Computed values

the transition state of the gas-phase ligand exchange RhCl3 + SiH3N(CH3)2 → Rh(N(CH3)2)Cl2 + SiH3Cl (singlet-state reaction) was studied in ωB97X-D3(BJ), where its breaking Rh–Cl bond length equals 2.35 Å, its Mayer bond order of the breaking Rh–Cl bond equals 0.61, its breaking Si–N bond length equals 1.99 Å, its Mayer bond order of the breaking Si–N bond equals 0.61, its forming Rh–N bond length equals 1.93 Å and its Mayer bond order (MBO) of the Rh–N bond being formed equals 0.81. Within r2SCAN+rVV10//rev-vdW-DF2, the reaction SiBr4* → SiBr3* + Br* on Si-terminated Mo5Si3(110) (remark: not checked against measurements) is found to have a surface reaction energy ΔE, each adsorbate in its own cell of -1.76 eV. Within LAK on r2SCAN geometries, an O atom (bonded to 3 In; 2.91 Å from the defect) at an O vacancy with one H 4.1 Å away (charge +1; as H on metal; the missing O was bonded to 4 In; the metals nearest to the vacant site are In at 2.2 Å, In at 2.3 Å, In at 2.5 Å, In at 2.7 Å and Zn at 2.9 Å) in amorphous InZnO_x (In/Zn = 5/1) (remark: such values missed their lab check; a learned potential made the glass) is found to have a ¹⁷O quadrupole coupling C_Q (eQV_zz/h) of 5.62 MHz. Within HSE06, In on Ga's site next to Zn on Ga's site in wurtzite GaN (P63mc) (charge 0, spin 1/2, about Cs symmetry, nucleus: N with 3 Ga at 1.94 to 1.95 Å and 1 Zn at 2.13 Å, with the most spin) is found to have a ¹⁴N isotropic hyperfine coupling constant of 19.5 MHz, a nitrogen-14 anisotropic hyperfine parameter (A∥ − a)/2 of 22.4 MHz, a ¹⁴N quadrupole coupling constant e²qQ/h of 3.00 MHz, an asymmetry parameter of the electric-field-gradient (EFG) tensor of 0.01, a net spin within the atom's Voronoi cell of 0.457 electrons and a l = 0 projected spin population in the atom's PAW sphere of 0.013 electrons. Within RPBE-D3//r2SCAN+rVV10, CoCp2 adsorbed on Ge(100)-(2×1), with one OH and one H on each dimer, and every OH on the same side of the row (molecularly adsorbed at 0.78 per nm²) (remark: not checked against measurements; the gap nearly closes, so it's sensitive to the cell and method) is found to have an E_ads (negative for stable adsorption) of -0.67 eV. Ir on Zr's site in monoclinic ZrO2 (P21/c) (charge +1, spin 1, about C1 symmetry, nucleus: Zr with 7 O at 2.04 to 2.39 Å, 3.37 Å from the atom with the most spin) was studied in PBEsol on HSE06 geometries (remark: hardly checked against measurements for such a metal; the ground state is unsure; the isotropic part lacks core polarization), where its ⁹¹Zr anisotropic hyperfine coupling constant b (A∥ = a + 2b) equals -1.23 MHz. a shorted capacitor of tetragonal (P42/nmc) ZrO2 (100) between O-ended RuO2(100) electrodes (8 cation planes thick, clamped to the polar phase's lattice, pseudocubic indices, fourfold axis in the plane along the polar phase's long axis, rutile RuO2 strained to fit the film, single domain) was studied in RPBE on r2SCAN+rVV10 geometries (remark: the same calculation in HSE06 missed its lab check; an electrode reconstructed; an interface reacted; sensitive to spin), where its ΦBn averaged over both interfaces equals 2.34 eV and its mean VBO of the two electrode interfaces (EF − EV) equals 1.76 eV. Within r²SCAN, cubic NbN (#225) (under [221] uniaxial tensile stress) (remark: in r2SCAN the structure is unstable, or nearly so, even before it's strained) is found to have an energy relative to the unstrained structure at 8.8% tensile strain of 47.1 meV atom⁻¹ and an energy relative to the unstrained structure at 10% tensile strain of 55.9 meV atom⁻¹. Within DD-PBE0, interstitial O in a-InGaZnO4 cooled at a rate of 3 K ps⁻¹ (EF at the CBM, referenced to ½O2) (remark: a learned potential made the glass; not checked against measurements, and a related check on crystals missed) is found to have a σ of the defect formation energy E^f over all sampled sites for q = -2 of 0.34 eV. Within HSE06 on r2SCAN geometries, V_S at the (111) ISF in cubic ZnS (#216) (q = 0) (remark: not checked against measurements) is found to have a segregation energy at the site closest to the fault plane (negative = bound) of -0.007 eV and a minimum segregation energy among sites near the fault, negative if attractive of -0.014 eV. The C(Al)-Mg(Al) associate in α-Al2O3 (charge +1, spin 1/2, about C1 symmetry, nucleus: Al with 6 O at 1.82 to 1.99 Å, 1.82 Å from the atom with the most spin) was studied in PBEsol on HSE06 geometries, where its ²⁷Al nuclear quadrupole coupling constant (NQCC) equals -4.60 MHz and its net spin within the atom's Voronoi cell equals -0.004 electrons. An O atom (bonded to 1 Al at 1.78 Å, 1 Ga at 1.87 Å and 1 In at 2.35 Å; bonded to the added Al; 3.9 Å into the amorphous InGa3Zn2O8 from the interface) at Al on Ga's site (charge 0; 2.1 Å into the amorphous InGa3Zn2O8 from the interface) in a stack of a-Al2O3/a-InGa3Zn2O8 stack was studied in r2SCAN ΔSCF on HSE06 geometries (remark: atoms' shifts narrowly missed their lab check; one small model of the interface), where its O 1s binding energy shift relative to the average inside the defect-free amorphous InGa3Zn2O8 equals -0.17 eV. Within HSE06, one H atom captured in an O vacancy in a-InAlZnO_x (In:Al:Zn = 3:1:2) (remark: a learned potential made the glass; not checked against measurements) is found to have a standard deviation over sites of the reaction energy per H for filling the vacancy from H2 gas, charge state 0 empty and +1 filled, Fermi level at the CBM of 0.61 eV and a standard deviation over sites of the reaction energy per H for filling the vacancy from H2 gas, charge state +2 empty and +1 filled, Fermi level at the CBM of 0.51 eV. the reaction Ru(dmbd)(CO)3* → Ru(CH3C(CH)C(CH2)CH3)(CO)3* + H* on Ru(10-15) precovered with 1.2 dmbd per nm² (1.69 nm² cell, dmbd: 2,3-dimethylbutadiene) was studied in optB88-vdW//rev-vdW-DF2 (remark: the same calculation in rev-vdW-DF2 missed its lab check on clean surfaces' barriers; the clean surface was searched harder than the layer; it binds differently on the clean surface), where its difference in gas-referenced transition-state energy between the covered and clean surfaces (covered − clean) equals 0.69 eV. Within rev-vdW-DF2, CH3 adsorbed on Al/Co-terminated CoAl(110) precovered with 3.3 CH2CHCH2 per nm² (0.91 nm² cell) is found to have a smallest bond length between C of the adsorbate and Co of the surface of 2.19 Å, a smallest bond length between C of the adsorbate and Al of the surface of 2.20 Å and a longest C-H bond length in the adsorbate of 1.13 Å. Within HISS, Fe(Si) in 3C-SiC (#216) (total magnetic moment 4 μB for q = 0 and 5 μB for q = -1) (remark: such values missed their lab check) is found to have a PL FWHM (0 K, electron capture, initial charge 0) of 0.39 eV and an emission FWHM at 0 K for hole capture in charge state -1 of 0.37 eV. An O atom (bonded to 2 Ga and 1 Zn at 1.85 to 1.96 Å) in amorphous multicomponent oxide with In, Ga and Zn cations in a mole ratio of 1:3:6 (quenched, defect-free, sample ID 5) was studied in r2SCAN with semicore states (remark: such values missed their lab check; a learned potential made the glass), where its ¹⁷O quadrupole coupling C_Q (eQV_zz/h) equals 4.55 MHz. an Ta atom dissolved interstitially in amorphous Si3N4 (charge state +3, EF at midgap, averaged over the lowest-energy site of each cell) was studied in r2SCAN+rVV10 on r2SCAN geometries (remark: not checked against measurements; a learned potential made the glass; the guest binds to a flaw of the glass in some cells), where its solution energy with bulk tantalum as the reference state equals 3.04 eV and its solution energy relative to a free Ta atom equals -5.26 eV. The B primary knock-on atom (PKA) in BN (hexagonal BN structure, atom with 3 N neighbours, 192 atoms at 0 K, lattice from r2SCAN+rVV10, recoil direction [0.37 -1 0.63 0.62] (58° from a bond), passing 0.6 Å from the N atom 4.1 Å along the path, one run with a 39.1 eV recoil) was studied in HSE06 on r2SCAN geometries (remark: not checked against measurements), where its excess potential energy ΔE_pot over the pristine lattice at the trajectory's highest-energy snapshot equals 32.56 eV. Within DD-r2SCAN, the S(Si)-S(Si) associate in diamond cubic Si (most favourable atomic arrangement for each defect charge) is found to have a V_rel (q = +2, EF = VBM) of 1.1 Å3, a relaxation volume at charge +2, Fermi level at the bottom of the conduction band of -4.3 Å3, a ∂E^f/∂ε_biax, (001) plane, tensile ε > 0, q = +2, EF = VBM of -9 meV/%, a strain derivative of the defect formation energy for uniaxial stress along [110] (tensile strain positive), charge state +2, EF at the VBM, minimum over defect orientations of -73 meV/% and an upper limit over orientations of the formation energy vs. tensile strain slope, uniaxial stress along [110], charge +2, Fermi energy at the valence band edge of 65 meV/%. Si2Cl6 adsorbed on Si-terminated NiSi2(111) precovered with 1.7 PF3 per nm² (1.15 nm² cell) was studied in rev-vdW-DF2, where its Cl-Si bond length of the adsorbed species equals 2.05 Å and its intramolecular Si–Si bond length of the adsorbed species equals 2.34 Å. The Lu(Hf)-Vac(O) associate in monoclinic HfO2 (#14) (charge -1, on the O site with 4 Hf at 2.14 to 2.25 Å, atom: O with 2 Hf at 2.00 to 2.08 Å and 1 Lu at 2.16 Å, 2.2 Å from the defect) was studied in PBEsol ΔSCF on r2SCAN geometries (remark: such values missed their lab check), where its O 1s core-level shift relative to the same site in the perfect crystal equals -0.55 eV and its O 1s core-level shift with respect to the site-averaged pristine bulk value equals -0.79 eV. The reaction Si-Si + H2 → Si-H + H-Si of one molecule with one Si-Si bond in silicon-rich hydrogenated amorphous silicon nitride (SiN:H) with 13% H (modelled as Si52N56H16) (at one 2.6 Å bond picked for a low transition state, with the attacked Si bonded to 2 N and 2 Si, and the leaving Si to 1 N and 3 Si at angles of 109°, 112° and 126° to the bond) was studied in r2SCAN on r2SCAN+rVV10 geometries (remark: barely checked against measurements; the glass is a bond-switching model; other bonds change too; probably about 0.2 eV too low, to judge by coupled cluster on molecules), where its E(TS) − E(free molecule) − E(empty glass) equals 1.44 eV and its ETS − E(lowest state of the molecule beside the bond) equals 1.45 eV. An In atom (bonded to 4 O; to 5 O without the defect; 2.56 Å from the defect) at interstitial H (charge -1; as H on metal; nearest metals Zn at 1.6 Å, Zn at 1.8 Å, In at 2.6 Å, Ga at 3.1 Å and Ga at 3.4 Å) in amorphous multicomponent oxide with In, Ga and Zn cations in a mole ratio of 2:3:1 was studied in r²SCAN (remark: not checked against measurements; a learned potential made the glass; usually not the lowest form at this charge; includes a lasting rearrangement of the glass; without the cell's charged background, about 0.2 eV higher per unit of positive charge; with the core hole its sign may differ), where its initial-state In 1s binding energy relative to the average for indium in the defect-free film equals 0.40 eV and its defect-induced initial-state shift in the In 1s binding energy of the same atom equals 0.03 eV. Cl GB diffusion in fcc Cu (along the Σ7 (321)[-111] symmetric tilt GB) was studied in r²SCAN (remark: this method missed its lab check; may depend on the cell's width), where its Cl interstitial(cy) migration barrier along [-111] equals 0.94 eV and its Cl interstitial(cy) migration barrier along [1-45] equals 0.94 eV. Within RPBE, a periodically ordered alloy containing 1 Ni_Mo per 16 Mo lattice sites in Mo (#229) (neutral Mo15Ni supercell, space group Pm-3m, uniaxial tension along [100], transverse stresses relaxed) is found to have a true tensile stress σ at ε = 1% of 3.04 GPa, a true tensile stress σ at ε = 2.5% of 7.24 GPa, a true tensile stress σ at ε = 5% of 13.3 GPa, a true tensile stress σ at ε = 7.5% of 17.9 GPa, a true tensile stress σ at ε = 10% of 21.0 GPa and a true tensile stress σ at ε = 11.2% of 21.7 GPa. Within harmonic transition-state theory on RPBE//rev-vdW-DF2, the reaction Ru(acac)3* + H* → Ru(acac)2* + Hacac* on Al-terminated RuAl(100) precovered with 11.2 H per nm² (1.61 nm² cell, Hacac: acetylacetone (enol), acac: acetylacetonate) (remark: the barrier may be far too high, as the path may not begin at the reactant's lowest pose; a lower path, on which other bonds change too, may exist; only an estimate, as no saddle converged; may be too fast, as any rise to the separated fragments isn't counted) is found to have a log₁₀(k1/s⁻¹), forward step, per site with θ = 1 for each adsorbed reactant, T = 200 °C of -18.1, a log₁₀(k1/s⁻¹), forward step, per site with θ = 1 for each adsorbed reactant, T = 300 °C of -12.6 and a log₁₀(k1/s⁻¹), forward step, per site with θ = 1 for each adsorbed reactant, T = 400 °C of -8.8. Within BEEF-vdW on rev-vdW-DF2 geometries, an ordered monolayer of the phosphonic acid C12H27O3P (R-PO(OH)2 → RPO3H* + ½ H2, R = dodecyl) on bare Ag(111) substrate (remark: this kind of calculation missed its lab check) is found to have a grafting density giving the lowest per-molecule energy (of 3.47, 3.97 and 4.63) of 3.97 molecules/nm². an N vacancy near the interface of Si3N4 on the polar faces of GaN (a-Si3N4/GaN(000-1) N-face, interface 2, 2.2 Å into the a-Si3N4, site bonded to 3 Si) was studied in r²SCAN (remark: one site in one model; one charge is only metastable; the glass itself may hold the carrier; the same calculation in HSE06 missed its lab check), where its ε(0/-1) − E_VBM, GaN equals 3.35 eV. Within LAK on r2SCAN geometries, an O atom (bonded to 1 In and 2 Ga; to 1 In and 3 Ga without the defect; 3.20 Å from the defect) at an O vacancy (charge +2; the missing O was bonded to 2 In and 1 Ga; nearest metals In at 2.1 Å, Ga at 2.2 Å, In at 2.5 Å, In at 2.9 Å and In at 3.1 Å) in amorphous InGaO_x (In/Ga = 1/2) (remark: such values missed their lab check; a learned potential made the glass; includes a lasting rearrangement of the glass; the sign means little, as η is near 1) is found to have a ¹⁷O quadrupole coupling C_Q (eQV_zz/h) of 3.67 MHz. Within binary-encounter-Bethe (BEB) theory on G0W0 levels//ωB97X-D3(BJ), gaseous Rh(allyl)(CO)2 (name: (allyl)dicarbonylrhodium) (remark: not checked against measurements) is found to have a maximum of the total ionization cross section σ_ion(E) for electron collisions of 20.9 Å² and an incident electron energy at maximum ionization cross section of 79 eV. Within LDA + Landauer transport, the (110) bcc V/(0001) hcp Ru heterojunction (listed bottom to top, strain ≤ 2.5%, close-packed rows parallel) (remark: the same calculation in r2SCAN missed its lab check; an idealized interface; its magnetic state is unsure) is found to have a specific resistance of 0.557 fΩ m², an average probability that an electron coming from the lower V is reflected of 57.1 %, an average reflection probability R for electrons incident from the upper Ru side of 45.3 % and a Landauer G/A of 0.9195 ×10¹⁵ S/m².